Crystal; Case; Functional; Calculated minimum vertical band gap [eV]; observed
cubic zinc selenide; +2.25% equibiaxial strain in (001); PBEsol; 1.056; unstrained ZnSe (F-43m): band gap 2.67 eV (300 K, direct)